ordered In0.2Ga0.2Al0.6P [R3m], (11-20) facet, film 5.9 angstroms in thickness; LAK; calculated VBM–CBM gap: 1.0 eV